1. orthorhombic BaLaCuSe3 in Pnma: r2SCAN+rVV10 elastic shear modulus 31 GPa, elastic modulus 79 GPa
2. monoclinic Sr7Mg16NiP16 in Cm: GGA-PBEsol elastic shear modulus 38 GPa, elastic modulus 93 GPa
3. tetragonal BaAl4 in I4/mmm: r²SCAN elastic shear modulus 37 GPa, elastic modulus 91 GPa
4. hexagonal FeInO3 in P63/mmc: r²SCAN elastic shear modulus 74 GPa, elastic modulus 196 GPa
5. monoclinic BiAuTe in C2/m: r2SCAN+rVV10 elastic shear modulus 17 GPa, elastic modulus 42 GPa
6. orthorhombic Pt3SnBi2 in Cmcm: r2SCAN+rVV10 elastic shear modulus 35 GPa, elastic modulus 97 GPa
7. tetragonal La3Ac in I4/mmm: r²SCAN elastic shear modulus 8 GPa, elastic modulus 23 GPa
8. tetragonal Ag3Hg2In3Te8 in P-4: r²SCAN elastic shear modulus 14 GPa, elastic modulus 38 GPa
9. cubic LiMg6GaO8 in Fm-3m: r²SCAN elastic shear modulus 124 GPa, elastic modulus 297 GPa
10. orthorhombic Pd4Te in Fdd2: r²SCAN elastic shear modulus 22 GPa, elastic modulus 62 GPa
11. Nb2MoO6 in P-31m: r2SCAN+rVV10 elastic shear modulus 91 GPa, elastic modulus 236 GPa
12. Ag8Cd15Al8WO32 in I-4: r²SCAN elastic shear modulus 17 GPa, elastic modulus 49 GPa
13. tetragonal Hf3Sn in I4/mmm: r2SCAN+rVV10 elastic shear modulus 71 GPa, elastic modulus 177 GPa
14. hexagonal germanium dioxide: r2SCAN+rVV10 elastic shear modulus 27 GPa, elastic modulus 67 GPa; vs measured: GeO2 (amorphous, glass): Young's modulus = 43.3 GPa; GeO2 (rutile, P42/mnm): shear modulus = 150.9 GPa (293 K, Hill average of single-crystal elastic constants, ultrasonic pulse)
15. Au2InAlO4 in P-3m1: r²SCAN elastic shear modulus 48 GPa, elastic modulus 130 GPa
16. rhombohedral Li4Pd3Ga in R-3m: r²SCAN elastic shear modulus 22 GPa, elastic modulus 59 GPa